First-principles data

Formula  Symmetry  System  Functional  Remark  Result
HfSSe  P-1, No. 2  Cl(S), substitution level 1/12  r2SCAN+D3(BJ)  -  a-axis lattice constant 6.360 Å; b 7.101 Å; c 7.107 Å; mean distance between the dopant and its 3 nearest neighbours 2.684 Å; relative variation of the volume per atom -0.260 %
Rb2ReCl6  Fm-3m, No. 225  (1 1 1) slab, 23.0-Å-thick slab  DFT (PBEsol)  not the ground state  E_vac − E_CBM 4.28 eV
layered LiRhO2  R-3m, No. 166  (11-20) slab, 7.6-Å-thick slab  HSE06 hybrid DFT  -  computed minimum direct band gap 0.789 eV
Nb3N2  R-3c, No. 167  (0001) slab, 10.3-Å-thick slab  DFT (PBEsol)  -  DOS near E_F (about ±0.2 eV) 0.643 states/eV per atom
Pb2SnSSe2  P-3m1, No. 164  (11-20) slab, 8.5-Å-thick slab  DFT-LDA  -  E_vac − E_CBM 3.80 eV
Nb2WS4Se2  -  Sb(Se) in a sheet, substitution level 1/8  HSE06 hybrid DFT  -  DOS near E_F (about ±0.4 eV) 0.324 states/eV per atom
FePd2Ni5  I4/mmm  -  DFT (PBEsol)  -  compression modulus 217 GPa
Heusler ScCu2Ga  Fm-3m, No. 225  (1 1 0) slab, 10.8-Å-thick slab  HSE06 hybrid DFT  -  DOS near E_F (about ±0.2 eV) 0.363 states/eV per atom